[r²SCAN+SOC] TlGeSbBr6 [P312]: harmonic average of the effective mass of holes over crystal directions = 0.641 m0
[SCAN] Cd6SSe3Te2 [Pm], neutral Se_Te defect (site 1 of 2), periodic cell with 24 atoms: theoretical width of the largest electronic gap close to EF = 0.465 eV, theoretical E_LUMO − E_HOMO = 0.465 eV
[DFT-LDA] In5N3P2 [R3m], (11-20) facet, 3.7 Å thick layer: electron affinity = 4.29 eV
[HSE] TlMnVBr6 [P312], neutral Br vacancy, 27-atom cell: mean density of states in a window of roughly ±0.4 eV centred on EF = 0.098 states/eV per atom, spin polarisation near the Fermi level = 100 %, total spin magnetic moment of the cell = 22 Bohr magnetons, maximum local spin moment = 4.639 Bohr magnetons
[HSE] Pt2Cu4Al [Cm]: theoretical bandgap energy = 0.00 eV
[HSE12] Ta3Nb8 [C2/m], (001) facet, 12.4 Å thick layer (remark: doubtful: it includes the strain energy of another functional's geometry): surface energy = 2.75 J/m²
[GGA-PBEsol] HfTi3C2N2 [R3m], (11-20) facet, 6.1 Å thick layer: surface energy = 3.37 J/m²
[optB88-vdW] Ba2Zn3In2 [C2/m], Ga_Zn defect (4-fold site), on 1 of 12 sublattice sites (remark: doubtful: it includes the strain energy of another functional's geometry): substitutional energy = -0.64 eV
[HSE] B2 VRu [Pm-3m], Lu_V defect, on 1 of 16 sublattice sites (remark: doubtful): mean density of states in a window of roughly ±0.4 eV centred on EF = 0.905 states/eV per atom
[DFT-LDA] Li2HgSnS3Te [Cm]: cell volume per atom = 23.6 A^3/atom
[r²SCAN] CdZn3S2Se2 [R3m], Bi_Zn defect (next to 4 S), on 1 of 12 sublattice sites: total spin magnetic moment of the cell = 1 Bohr magnetons, maximum local spin moment = 0.311 Bohr magnetons
[HSE] BaMo3Te3 [P63/m]: cell volume per atom = 26.1 A^3/atom
[MACE-MPA-0 (machine-learned potential)] AgBO2 [I-42d], P substituting for O, 1 in 16: substitutional energy = 2.29 eV
[vdW-DF3-opt1] SiC3N4 [Pm] (remark: doubtful: it includes the strain energy of another functional's geometry): ΔHf = 0.12 eV per atom
[GGA-PBEsol] MgGaSnN3 [Cc], neutral Mg_Sn defect, periodic cell with 36 atoms (remark: doubtful: the moment doesn't fit the electron count, so bands are partly filled on this k-mesh): total spin magnetic moment of the cell = 1.762 Bohr magnetons, maximum local spin moment = 0.368 Bohr magnetons
[AM05] WNi12Zn3 [P4/mmm]: mean density of states in a window of roughly ±0.4 eV centred on EF = 1.024 states/eV per atom, spin polarisation near the Fermi level = -28.53 %, maximum local spin moment = 0.413 Bohr magnetons